First-principles data

Bi3SbSe2Te4, ultrathin sheet by GGA-PBE (remark: doubtful) → ionization energy 5.0 eV
CdI2-type platinum(IV) selenide, ultrathin sheet, 1 ML by rev-vdW-DF2 → ionization energy 5.7 eV
orthorhombic ordered Hf0.5Ti0.5O2(100) slab (Pmma), 5.8 Å slab by WC → ionization energy 6.6 eV
cubic MgO (magnesia) (Fm-3m), (001)-oriented surface, 6.3 Å slab by WC → ionization energy 5.2 eV; vs expt.: MgO (Fm-3m): ionisation energy 6.7 eV (MIES)